[PBE] HfPtS2Se2(110) surface (space group Imm2), 5.3 Å thick layer: mean nearest-neighbour distance = 2.423 Å, distance between the top and bottom atomic planes of the slab = 3.346 Å, closest atom–atom distance = 2.382 Å
[MS2] HfTiN (space group Cmmm), neutral Ti-on-Hf antisite, 24-atom cell: mean density of states in a window of roughly ±0.4 eV centred on E_F = 0.482 states/eV per atom
[SCAN] β-sodium aluminum dioxide(010) surface, 10.6 Å thick layer: EA = 2.45 eV
[PBEsol] Sc2InGaAl2N6 (space group Amm2) (remark: doubtful: it includes the strain energy of another functional's geometry): formation energy from the elements = -1.01 eV per atom
[PBEsol] NbCrGe(10-10) surface (space group P-62m), 5.8 Å thick layer (remark: doubtful): theoretical band gap E_g = 0.00 eV
[HSE06@PBE] ordered AlP0.5As0.5(11-20) surface (space group R3m), 7.9 Å thick layer: EA = 4.06 eV
[optB88-vdW] 24H-cadmium diiodide (space group P3m1), two-dimensional (2D) nanosheet, 2-layer: cleaving energy = 0.25 J m-2
[PBE] Li2PdAl(110) surface (space group F-43m), 4.3 Å thick layer: work function Φ = 3.50 eV